Calculated properties

Calculations on sulvanite-type copper tantalum selenide (P-43m, no. 215) (uniaxial strain ε = +2.4% along [111]) with r²SCAN+D3(BJ) yield a lowest optical phonon at the zone centre (negative if imaginary) of 74.11 cm⁻¹, a mean electronic relative permittivity of 6.747, a long-wavelength refractive index (mean over directions) of 2.598 and a birefringence (extraordinary less ordinary index) of 0.024.